Calculated properties

crystal; space group; system; theory; result
CoRh₄; I4/m; -; PBEsol; lowest zone-center optical phonon frequency (negative if imaginary) 167.2 cm^-1
InB₃SbAs₃; P1; -; r²SCAN; Debye temperature (elastic) 431.5 K
Cu₂Nb₂SeS₅; Cm; -; PBEsol; formation energy -0.75 eV atom⁻¹
ZrTi₆C₂N₅; Cm; uniaxial strain ∥ [010]: -3%; MS2; mean density of states in a window of roughly ±0.4 eV centred on EF 0.320 states/eV per atom